Crystal & System & Theory & Remark & E_f + Em (lowest formation energy, long-range migration barrier), q = +1 [eV] \\
\hline
interstitial H in a-InGaZnO₄ cooled at a rate of 3 K ps⁻¹ & mean over samples, EF = E_CBM, vs. ½H₂ & HSE06 (relaxed in HSE06) & a learned potential made the glass; the activation energy is too high, to judge by measurements & 0.40 \\